First-principles data

compound; space group; system; method; remark; ΔE_f [eV]
SeSr3Te2; P-6m2; neutral Sr monovacancy (VSr) (next to 3 Se and 3 Te), 24-atom simulation cell, with respect to the elemental phases; DFT (PBEsol); -; 5.79
PdTe; P42/m; neutral Te-on-Pd antisite (site 2 of 3), 32-atom cell, Te-rich; PET-MAD-S 1.6 (machine-learned potential); -; 0.64
lead cadmium tin telluride PbCdSnTe3; P3m1; neutral interstitial Pb (Pb_i), 24-atom simulation cell, with respect to the elemental phases; PET-OMat-S (machine-learned potential); -; 1.01
silver indium tin antimonide Ag9InSnSb; P4mm; neutral interstitial B atom (B_i), 24-atom simulation cell, with respect to the elemental phases; MACE-MPA-0 (machine-learned potential); -; 2.40
Hf4S6TaTe4; P-3m1; neutral interstitial S (S_i), 45-atom simulation cell, with respect to the elemental phases; r²SCAN+D3(BJ); -; 2.87
O8Si3Ti; P2/m; neutral Ti monovacancy (VTi), 48-atom simulation cell, with respect to the elemental phases; r2SCAN meta-GGA; doubtful: it includes the strain energy of another functional's geometry; 14.51
magnesium zirconium indium carbide MgZrInC; P-6m2; neutral In-on-Mg antisite defect (InMg), 32-atom simulation cell, with respect to the elemental phases; r2SCAN meta-GGA; -; 0.87
HfZr2TiO8; P-42m; neutral Zr vacancy, 24-atom cell, from the pure elements; DFT (PBE); -; 16.31
aluminum gallium nitride AlGaN2; Cm; neutral Ga monovacancy (VGa), 32-atom supercell at -1% equibiaxial strain parallel to (11-20), pure elements as reservoirs; AM05; doubtful: it includes the strain energy of another functional's geometry; 7.69
Pb4SSe3; P4/mmm; neutral Se-on-S antisite defect (SeS), 32-atom simulation cell, with respect to the elemental phases; DFT (PBE); doubtful: it includes the strain energy of another functional's geometry; -0.06
hafnium zirconium oxide Hf3ZrO8; Amm2; neutral O monovacancy (VO) (site 4 of 6), 24-atom simulation cell, with respect to the elemental phases; MACE-MPA-0 (machine-learned potential); -; 5.96
Cd4HgS5; Cm; neutral Hg interstitial, 30-atom cell, from the pure elements; DFT (PBEsol); doubtful: it includes the strain energy of another functional's geometry; 1.58
monoclinic Cr5Te8; C2/m; neutral Cr vacancy (site 2 of 3), 26-atom cell, Te-rich; DFT (PBEsol); -; 0.45
titanium tantalum carbide TiTaC2; R-3m; neutral interstitial N atom (N_i), 28-atom simulation cell, with respect to the elemental phases; MACE-MPA-0 (machine-learned potential); -; 2.80
ZrAs2; Pnma; neutral As vacancy (8-fold site), 24-atom cell, Zr-rich; r2SCAN meta-GGA; -; -0.37
Al2SeS; P-6m2; neutral S interstitial, 72-atom cell, from the pure elements; PBE+D3(BJ); -; -1.21
GeSSe; P3m1; neutral S monovacancy (VS) (site 2 of 2), 24-atom simulation cell, with respect to the elemental phases; PBE+D3; -; 0.99
zinc cadmium selenide ZnCd3Se4; P-43m; neutral interstitial H atom (H_i), 32-atom simulation cell, with respect to the elemental phases; r²SCAN+rVV10+SOC; doubtful: it includes the strain energy of another functional's geometry; 2.06
Cd2SSe; R3m; neutral S-on-Se antisite defect (SSe), 28-atom simulation cell, with respect to the elemental phases; PBE+D3; doubtful: it includes the strain energy of another functional's geometry; -0.26
B20 CoSi; P213; neutral H interstitial, 32-atom cell, Si-rich; r2SCAN meta-GGA; doubtful: it includes the strain energy of another functional's geometry; 1.05
hexagonal CrSi2; -; neutral Cr monovacancy (VCr), supercell of 27 atoms, under chromium-rich conditions; DFT-LDA; doubtful: it includes the strain energy of another functional's geometry; 2.91
WMo3Se5Te3; P3m1; neutral Se vacancy (site 2 of 5), 36-atom cell, from the pure elements; rev-vdW-DF2; -; 3.23
GeO8Si3; C2; neutral interstitial O (O_i), 24-atom simulation cell, with respect to the elemental phases; DFT (PBE); doubtful: it includes the strain energy of another functional's geometry; 1.86
AlB3P2Sb2; Cmm2; neutral P monovacancy (VP), 32-atom simulation cell, with respect to the elemental phases; r2SCAN meta-GGA; -; 0.79
gallium aluminum arsenide GaAl5As6; Pmm2; neutral Al monovacancy (VAl) (site 2 of 3), 24-atom simulation cell, with respect to the elemental phases; DFT (PBE); -; 3.75
H4N2SeZn; P21; neutral N-on-Se antisite defect (NSe), 32-atom simulation cell, with respect to the elemental phases; PBE+D3; doubtful: it includes the strain energy of another functional's geometry; 3.51
sodium gadolinium bromide Na3GdBr6; R3; neutral Na monovacancy (VNa) (site 2 of 3), 30-atom simulation cell, with respect to the elemental phases; DFT (PBE); -; 4.23
GaBN2; P3m1; neutral N vacancy (next to 3 B and 1 Ga), 36-atom cell, from the pure elements; DFT (PBEsol); -; 4.09
cobalt nickel silicide Co3NiSi8; Pm-3m; neutral Si-on-Co antisite defect (SiCo), 24-atom simulation cell, with respect to the elemental phases; DFT-LDA; -; 3.37
Ga5AlAs6; R3; neutral Al vacancy, 48-atom cell, from the pure elements; r2SCAN meta-GGA; doubtful: it includes the strain energy of another functional's geometry; 4.39
yttrium aluminum silicide YAlSi; Cmcm; neutral Al-on-Y antisite defect (AlY), 36-atom simulation cell, with respect to the elemental phases; r2SCAN meta-GGA; -; 3.44
Ge7Si; P3m1; neutral Ge vacancy (site 4 of 7), 32-atom cell, Si-rich; TPSS; doubtful: it includes the strain energy of another functional's geometry; 2.23